inward diffusion of F at the ferromagnetic Co(0001) surface, 2.1 F atoms/nm², from its most stable site up to 2.15 Å deep to that 2.15 to 4.3 Å deep; rev-vdW-DF2 (remark: not checked against measurements; a lower route may have been missed); frequency factor at 300 °C 4.5e+12 s⁻¹